Calculated properties

crystal & case & method & remark & cation–anion polar displacement along the film normal in cation plane 13 [angstrom] & cation–anion polar displacement along the film normal in cation plane 14 [angstrom] & cation–anion polar displacement along the film normal in cation plane 15 [angstrom] & cation–anion polar displacement along the film normal in cation plane 16 [angstrom] & cation–anion polar displacement along the film normal in cation plane 17 [angstrom] \\
\hline
tetragonal P4mm PbZr$_{0.5}$Ti$_{0.5}$O$_3$(001) ferroelectric capacitor with Ni(001) electrodes under short-circuit boundary conditions & 17 cation planes thick, ending in PbO, ordered alloy, fcc Ni strained to fit the film, single domain, planes counted from the interface that the polarization points away from & r2SCAN+rVV10 & not checked against measurements; an interface reacted & 0.48 & 0.36 & 0.46 & 0.37 & 0.39 \\